Q: What does LAK on r2SCAN geometries give for an O atom (bonded to 2 Ga and 1 Zn; 3.22 Å from the defect) at interstitial H (charge +1; as a hydroxyl; nearest metals In at 2.6 Å, In at 2.6 Å, Zn at 3.7 Å, Zn at 3.7 Å and Zn at 3.8 Å) in amorphous InGaZnO4 of low density (4.75 g/cm³) (remark: such values missed their lab check; a learned potential made the glass)?
A: The nuclear quadrupole coupling constant C_Q of ¹⁷O is -4.49 MHz.